| formula | space group | system | method | result |
|---|---|---|---|---|
| Al2As5B2In | R3m | under +3.38% shear between [11-20] and [0001] | PBEsol | lowest optical phonon frequency at Γ (imaginary shown as negative) 32.85 cm-1 |
| InMg2Ru | P63/mmc | - | PBEsol | elastic stiffness constant C33 140.6 GPa; elastic stiffness constant C44 27.98 GPa; Poisson's ratio (Hill) 0.338; polycrystalline longitudinal elastic wave velocity vl 4.701 km/s; polycrystalline shear wave velocity 2.325 km/s; Debye temperature (elastic) 290.8 K |